Compound	Case	Method	Remark	Result
gaseous BiI	name: bismuth monoiodide	B2GP-PLYP-D3(BJ)//ωB97X-D3(BJ)	not checked against measurements; probably a little low, as the bonds to iodine come out too short	E(neutral) − E(anion) with both at the neutral equilibrium geometry 1.49 eV
gaseous Ta(NtBu)(OH)	name: (tert-butylimido)(hydroxo)tantalum	B2GP-PLYP-D3(BJ)//ωB97X-D3(BJ)	not checked against measurements; spin-contaminated	E(neutral) − E(anion) with both at the neutral equilibrium geometry 0.56 eV
gaseous TiOI	name: iodooxotitanium	B2GP-PLYP-D3(BJ)//ωB97X-D3(BJ)	not checked against measurements; not a one-electron transition, so may not be a spectrum's first strong band; probably a little low, as the bonds to iodine come out too short	E(neutral) − E(anion) with both at the neutral equilibrium geometry 1.36 eV
gaseous SiH3SiH	name: silylsilylene	CCSD(T)//ωB97X-D3(BJ)	not checked against measurements	E(neutral) − E(anion) with both at the neutral equilibrium geometry 1.48 eV; EA_adiab 1.61 eV; VDE (anion) 1.69 eV
gaseous GeFI	name: fluoroiodogermylene	r2SCAN-D4//ωB97X-D3(BJ)	not checked against measurements; probably a little low, as the bonds to iodine come out too short	E(neutral) − E(anion) with both at the neutral equilibrium geometry 1.24 eV; VDE (anion) 1.60 eV
gaseous Cu(O2CH)	name: (formato)copper	PBE0-D3(BJ)//ωB97X-D3(BJ)	not checked against measurements	E(neutral) − E(anion) with both at the neutral equilibrium geometry 0.98 eV; EA_ad (rearranged anion structure) 1.29 eV; VDE of the anion after isomerisation 1.67 eV
gaseous Ni(EtCp)2	name: bis(ethylcyclopentadienyl)nickel	ωB97M-V//ωB97X-D3(BJ)	not checked against measurements	E(neutral) − E(anion) with both at the neutral equilibrium geometry 0.08 eV; EA_ad (rearranged anion structure) 0.62 eV; VDE of the anion after isomerisation 1.69 eV
gaseous MnI	name: manganese monoiodide	PBE0-D3(BJ)//ωB97X-D3(BJ)	not checked against measurements; probably a little low, as the bonds to iodine come out too short	E(neutral) − E(anion) with both at the neutral equilibrium geometry 1.24 eV; VDE (anion) 1.58 eV
gaseous IrI2	name: iridium diiodide	PBE0-D3(BJ)//ωB97X-D3(BJ)	not checked against measurements; probably a little low, as the bonds to iodine come out too short	E(neutral) − E(anion) with both at the neutral equilibrium geometry 3.06 eV; VDE (anion) 3.21 eV
gaseous RuCl3Br	name: bromotrichlororuthenium	B2GP-PLYP-D3(BJ)//ωB97X-D3(BJ)	not checked against measurements; a ground state's spin is unsure; spin-contaminated	E(neutral) − E(anion) with both at the neutral equilibrium geometry 2.71 eV
gaseous AlF3	name: aluminium trifluoride	PBE0-D3(BJ)//ωB97X-D3(BJ)	not checked against measurements	E(neutral) − E(anion) with both at the neutral equilibrium geometry 0.31 eV; EA_adiab 1.06 eV; VDE (anion) 2.24 eV
gaseous CuCp(py)	name: (cyclopentadienyl)(pyridine)copper	r2SCAN-D4//ωB97X-D3(BJ)	not checked against measurements	E(neutral) − E(anion) with both at the neutral equilibrium geometry 0.15 eV; EA_adiab 0.58 eV; VDE (anion) 0.75 eV
gaseous CrO2Cl	name: chlorodioxochromium	CCSD(T)//ωB97X-D3(BJ)	not checked against measurements; spin-contaminated	E(neutral) − E(anion) with both at the neutral equilibrium geometry 2.97 eV; EA_adiab 3.45 eV
gaseous Ta(NtBu)F	name: (tert-butylimido)fluorotantalum	B2GP-PLYP-D3(BJ)//ωB97X-D3(BJ)	not checked against measurements; spin-contaminated	E(neutral) − E(anion) with both at the neutral equilibrium geometry 0.91 eV
gaseous GaMeI2	name: diiodo(methyl)gallium	CCSD(T)//ωB97X-D3(BJ)	not checked against measurements; probably a little low, as the bonds to iodine come out too short	E(neutral) − E(anion) with both at the neutral equilibrium geometry 0.11 eV; VDE (anion) 2.39 eV
gaseous TaO2I	name: iododioxotantalum	CCSD(T)//ωB97X-D3(BJ)	not checked against measurements; probably a little low, as the bonds to iodine come out too short	E(neutral) − E(anion) with both at the neutral equilibrium geometry 2.57 eV; VDE (anion) 2.88 eV